Simulation summary

Q: What does rev-vdW-DF2 give for the elementary step cyclo-C6* → open-chain C6* over Ru(0001) (chain-C6: a chain of bare carbon atoms, ring-C6: a ring of bare carbon atoms) (remark: this method missed its lab check)?
A: The energy barrier for the surface reaction from the adsorbed initial state is 0.80 eV.

Task: estimate the optB88-vdW//rev-vdW-DF2 result for the reaction SiHCl* → SiH* + Cl* on Mo(110) (remark: the same calculation in rev-vdW-DF2 missed its lab check; the barrier may be far too high, as the path may not begin at the reactant's lowest pose).
Answer: energy barrier for the surface reaction from the adsorbed initial state 0.35 eV